{"formula": "amorphous SiO2 with 4.1 OH per nm²", "case": "reaction O-[C4H12NSi]* + MoF6 → O-MoF5* + [C4H12NSi]F at a full inhibitor layer of bis(dimethylamino)dimethylsilane (bound by SiMe2(NMe2)2 + H* → SiC4H12N* + C2H7N; 2.1 per nm²), less one molecule per cell,, 1.45 nm² cell", "xc": "optB88-vdW//r2SCAN+rVV10", "remark": "not checked against measurements; one patch of a glass that a learned potential made; the reference layer relaxed to a lower form; the slab has a lower form", "ΔE_rxn (separated reactants → adsorbed products) [eV]": -0.03, "reaction energy from the separated reactants to the separated products [eV]": 0.07}